Compound  System  Functional  Remark  log10(k_rev/s⁻¹) with zero-point energy correction at 125 °C  log10(k_rev/s⁻¹) with zero-point energy correction at 400 °C
a Ge dangling bond (backed by three Ge) near the interface of GeO2 on Ge(001)  1.5 Å into the Ge from interface 2, total charge 0, reaction: Ge-H + H2O → Ge-OH + H2  r2SCAN+rVV10 + transition-state theory with a kT/h prefactor  one path at one site in one model; the products have a lower arrangement; not checked against measurements  -5.7  2.1
non-defect O atom near the interface of a-InGaZnO₄ with an a-SiO₂ overlayer (interface model 2)  2.9 Å into the amorphous SiO2 from interface 1, total charge +1, reaction: O-H → H on another O, sought towards the channel's middle  HISS + transition-state theory with a kT/h prefactor  one path at one site in one model; only one step of a longer route, starting from an intermediate; not checked against measurements  -11.9  -1.5
SiO₂/Si₀.₇₅Ge₀.₂₅(110) strained to Si  Si dangling bond (backed by three Si, a centre of the Pb family) near the interface, 0.9 Å into the Si0.75Ge0.25 from interface 1, total charge 0, reaction: Si• + H2S → Si-SH + H  HSE06 + transition-state theory with a kT/h prefactor  one path at one site in one model; the bonds that change differ from those named; the released atom ends up bonded, not free; the products have a lower arrangement; not checked against measurements  7.8  10.1
vacant O site near the interface of orthorhombic-phase Hf₀.₅Zr₀.₅O₂(100) on amorphous SiO₂  1.8 Å into the amorphous SiO2 from interface 1, total charge 0, reaction: Si-Si + HF → Si-F + H-Si  HSE06 + transition-state theory with a kT/h prefactor  one path at one site in one model; an end point may not be fully relaxed; may include a change elsewhere in the stack; the path dips below its end; the products have a lower arrangement; not checked against measurements  -9.0  0.2
•Si≡O3 defect near the SiO₂/Si(110) interface  4.3 Å into the amorphous SiO2 from interface 2, total charge 0, reaction: Si-H + H2O → Si-OH + H2  RPBE + transition-state theory with a kT/h prefactor  one path at one site in one model; may include a change elsewhere in the stack; not checked against measurements  -12.7  -2.0
a Ge dangling bond (backed by two Ge and one Si) near the interface of SiO2 on relaxed Si0.25Ge0.75(001)  0.5 Å into the Si0.25Ge0.75 from interface 2, total charge +1, reaction: Ge-H → bare Ge + H in a nearby bond  r2SCAN + transition-state theory with a kT/h prefactor  one path at one site in one model; the products have a lower arrangement; the same calculation in HSE06 missed its lab check  5.4  8.7
an O vacancy near the interface of SiO2 on the polar faces of 4H-SiC  5.2 Å into the amorphous SiO2 from interface 1, the Si face, (0001), of 4H-SiC against SiO2, total charge 0, reaction: Si-Si + NH3 → Si-NH2 + H-Si  HISS + transition-state theory with a kT/h prefactor  one path at one site in one model; an end point may not be fully relaxed; not checked against measurements  -19.9  -6.3
oxygen vacancy near the Si₄O₅N₂/Si(001) interface  0.8 Å into the amorphous Si4O5N2 from interface 1, total charge 0, reaction: among the atoms of Si-Si + HF, a step that breaks F-H and forms Si-F and Si-H  HISS + transition-state theory with a kT/h prefactor  one path at one site in one model; a more direct path may be much lower; an end point may not be fully relaxed; may include a change elsewhere in the stack; more than one step, with one saddle converged; the products have a lower arrangement; not checked against measurements  -30.3  -12.4